MnFe3 (11-20) [R-3m], 6.0 Å thick / PBEsol (remark: doubtful) / near-Fermi-level density of states (DOS, window half-width ≈ 0.2 eV) 1.806 states/eV per atom